Calculated properties

Within SevenNet-l3i5 (machine-learned potential), Cu₂UP₂ in P3̄m1, #164 (biaxial ε∥ = +1.5%, (101̄0) plane) is found to have an elastic strain energy of 3.599 meV per atom and an average in-plane normal stress (+ tensile, − compressive) of 2.306 GPa.
Within PET-OMat-S (machine-learned potential), GeSi₄C in Imm2, #44 (ε_[010] = +1.6%, uniaxial) is found to have an elastic strain energy of 2.506 meV per atom and an applied uniaxial stress (σ > 0 for tension) of 2.952 GPa.
Within PET-OMat-S+D3(BJ) (machine-learned potential), AlYCl₆ in C2, #5 (biaxial ε∥ = -2%, (001) plane) is found to have an elastic strain energy of 4.141 meV per atom and an average in-plane normal stress (+ tensile, − compressive) of -1.316 GPa.
Li₃N in P6/mmm, #191 (+2% (0001) biaxial strain, out-of-plane dimension fixed) was studied in DFT-PBEsol, where its elastic strain energy equals 4.029 meV per atom and its average in-plane normal stress (+ tensile, − compressive) equals 2.843 GPa.
CH₃F₂NOS in P1̄, #2 (biaxial ε∥ = +1%, (100) plane) was studied in rVV10, where its elastic strain energy equals 0.133 meV per atom and its average in-plane normal stress (+ tensile, − compressive) equals 0.189 GPa.
Pt₇Co₆Fe in C2/m, #12 (biaxial ε∥ = +1%, (001) plane) was studied in EAM (force field), where its elastic strain energy equals 2.141 meV per atom and its average in-plane normal stress (+ tensile, − compressive) equals 2.643 GPa.
Within PET-MAD-S 1.6 (machine-learned potential), MgAuPd₂ in P4₂/mmc, #131 (ε_[110] = +0.5%, uniaxial) is found to have an elastic strain energy of 0.125 meV per atom and an applied uniaxial stress (σ > 0 for tension) of 0.475 GPa.
AlNiPt₂Co₂ in C2/m, #12 (uniaxially strained by +3% along [001], zero transverse strain) was studied in EAM (force field), where its elastic strain energy equals 9.356 meV per atom and its applied uniaxial stress (σ > 0 for tension) equals 7.575 GPa.
RhRbCs₂O₆ in Fm3̄m, #225 (+2% (001) biaxial strain, out-of-plane dimension fixed) was studied in SevenNet-0 (machine-learned potential), where its elastic strain energy equals 2.600 meV per atom and its average in-plane normal stress (+ tensile, − compressive) equals 0.901 GPa.
CsIO3 in R3m (-2.4% biaxial strain in the (0001) plane) was studied in DFT (r2SCAN), where its elastic strain energy equals 4.967 meV per atom and its average in-plane normal stress (+ tensile, − compressive) equals -1.498 GPa.
Sc₈Te₃Se₉ in C2, #5 (+4.5% (010) biaxial strain, out-of-plane dimension fixed) was studied in MACE-MPA-0 (machine-learned potential), where its elastic strain energy equals 27.46 meV per atom and its average in-plane normal stress (+ tensile, − compressive) equals 3.379 GPa.
Within MACE-MPA-0 (machine-learned potential), BiPbCa₂O₆ in R3, #146 (-1.5% (101̄0) biaxial strain, out-of-plane dimension fixed) is found to have an elastic strain energy of 4.891 meV per atom and an average in-plane normal stress (+ tensile, − compressive) of -3.623 GPa.
Within Stillinger-Weber (force field), greenockite (CdS) (biaxial ε∥ = +1%, (101̄0) plane) is found to have an elastic strain energy of 2.035 meV per atom and an average in-plane normal stress (+ tensile, − compressive) of 1.290 GPa.
Ag₅FCl₄ in I4/mmm, #139 (biaxial ε∥ = +1.2%, (001) plane) was studied in DFT (r2SCAN), where its elastic strain energy equals 0.770 meV per atom and its average in-plane normal stress (+ tensile, − compressive) equals 0.583 GPa.
Within r²SCAN+D3(BJ), Ag₂TeCl₆ in R3̄, #148 (+1% (112̄0) biaxial strain, out-of-plane dimension fixed) is found to have an elastic strain energy of 0.258 meV per atom and an average in-plane normal stress (+ tensile, − compressive) of 0.372 GPa.
Within PET-OMat-S (machine-learned potential), Fe3Al in Fm-3m (+1% biaxial strain in the (111) plane) is found to have an elastic strain energy of 2.481 meV per atom and an average in-plane normal stress (+ tensile, − compressive) of 3.276 GPa.
Within MACE-MPA-0+D3(BJ) (machine-learned potential), Sb₄S₃Se₂Te in P3m1, #156 (uniaxially strained by +1.5% along [11̄00], zero transverse strain) is found to have an elastic strain energy of 1.072 meV per atom and an applied uniaxial stress (σ > 0 for tension) of 0.849 GPa.
Within rev-vdW-DF2, Sb₂Te₃ in P3̄m1, #164 (ε_[11̄00] = +2%, uniaxial) is found to have an elastic strain energy of 2.022 meV per atom and an applied uniaxial stress (σ > 0 for tension) of 0.985 GPa.
Within PET-OMAD-S (machine-learned potential), TiSrO₃ in I4/m, #87 (+2% (001) biaxial strain, out-of-plane dimension fixed) is found to have an elastic strain energy of 3.297 meV per atom and an average in-plane normal stress (+ tensile, − compressive) of 2.408 GPa.
Within DFT-PBEsol, Pt₃ZrSr₂Sb₄ in P4̄m2, #115 (biaxial ε∥ = +2.4%, (001) plane) (remark: doubtful) is found to have an elastic strain energy of 8.009 meV per atom.
FeMnYGe₂ in I4̄m2, #119 (biaxial ε∥ = -0.75%, (001) plane) was studied in SevenNet-l3i5 (machine-learned potential), where its elastic strain energy equals 0.893 meV per atom and its average in-plane normal stress (+ tensile, − compressive) equals -1.149 GPa.
wolframite-type TaGaO₄ in P2/c, #13 (+3% (001) biaxial strain, out-of-plane dimension fixed) was studied in MACE-MPA-0+D3(BJ) (machine-learned potential), where its elastic strain energy equals 25.03 meV per atom and its average in-plane normal stress (+ tensile, − compressive) equals 11.36 GPa.
Al₄In₂PSb₅ in Cm, #8 (-3.6% (001) biaxial strain, out-of-plane dimension fixed) was studied in hybrid DFT (HSE06) (remark: doubtful: two programs disagree under PBEsol), where its elastic strain energy equals 35.24 meV per atom.
CsCl-type RhIn in Pm-3m (+1.5% uniaxial strain along [111]) was studied in SevenNet-l3i5 (machine-learned potential), where its elastic strain energy equals 1.411 meV per atom and its applied uniaxial stress (σ > 0 for tension) equals 1.717 GPa.
Zn₃CuPt₄ in I4/mmm, #139 (biaxial ε∥ = +3%, (110) plane) was studied in PET-OMat-S (machine-learned potential), where its elastic strain energy equals 21.12 meV per atom and its average in-plane normal stress (+ tensile, − compressive) equals 7.575 GPa.
Sn₂La₂O₇ pyrochlore (uniaxially strained by -3% along [001], zero transverse strain) was studied in PET-OMAD-S (machine-learned potential), where its elastic strain energy equals 14.24 meV per atom and its applied uniaxial stress (σ > 0 for tension) equals -10.94 GPa.
Within MACE-MPA-0 (machine-learned potential), TiHfSi₄ in F222, #22 (biaxial ε∥ = -2.4%, (001) plane) is found to have an elastic strain energy of 18.74 meV per atom and an average in-plane normal stress (+ tensile, − compressive) of -8.468 GPa.
BaZnCd6 in P4/mmm (+2% biaxial strain in the (110) plane) was studied in PET-MAD-S 1.6 (machine-learned potential), where its elastic strain energy equals 3.785 meV per atom and its average in-plane normal stress (+ tensile, − compressive) equals 1.157 GPa.
Within EAM (force field), Ni₂Pt₂CoFe₃ in Pmmm, #47 (ε_[100] = +1.5%, uniaxial) is found to have an elastic strain energy of 0.567 meV per atom and an applied uniaxial stress (σ > 0 for tension) of 0.986 GPa.
Within DFT (r2SCAN), Al₂Ga₃AsNP₃ in C222₁, #20 (+1.5% (001) biaxial strain, out-of-plane dimension fixed) is found to have an elastic strain energy of 5.868 meV per atom and an average in-plane normal stress (+ tensile, − compressive) of 3.249 GPa.
Within PET-OMAD-S+D3(BJ) (machine-learned potential), Rb₄Te₃Se in Pm, #6 (biaxial ε∥ = +1.5%, (001) plane) is found to have an elastic strain energy of 1.776 meV per atom and an average in-plane normal stress (+ tensile, − compressive) of 0.550 GPa.
Pb₇Nb₁₀ in P3̄1m, #162 (biaxial ε∥ = -0.8%, (0001) plane) was studied in PET-MAD-S 1.6 (machine-learned potential), where its elastic strain energy equals 1.783 meV per atom and its average in-plane normal stress (+ tensile, − compressive) equals -1.697 GPa.